Formula, System, Method, Remark, ECN_av(Mg), Average Mg bond length [angstrom], Average q_Bader(Mg) [e], Minimum distance between magnesium atoms [angstrom], Closest Mg-to-O-vacancy distance [angstrom], Mean bond-vector change far from the dopant atoms [angstrom]
"a free-standing (0001) film of 7 cation layers cut from α (corundum, R-3c) Al2O3", "indexed on a 4.8 × 4.8 × 13.0 Å cell, 2×2 cell, bare, doped with 2 Mg for Al and 1 O vacancy per 78 Å² cell, dopants in the second cation layer", r2SCAN+rVV10, not checked against measurements, 5.35, 1.989, 1.65, 4.70, 1.99, 0.01